{"compound": "reaction MoF6(g) + 3 H2O(g) → Mo(s) + 3/2 O2(g) + 6 HF(g)", "method": "optB88-vdW//rev-vdW-DF2", "remark": "this method missed its lab check, putting depositions too far uphill", "electronic contribution to the reaction energy [eV]": 9.03, "reaction Gibbs energy at 200 °C with all gaseous species at partial pressures of 1 bar [eV]": 6.52, "reaction Gibbs energy at 300 °C with all gaseous species at partial pressures of 1 bar [eV]": 6.04, "reaction Gibbs energy at 400 °C with all gaseous species at partial pressures of 1 bar [eV]": 5.55}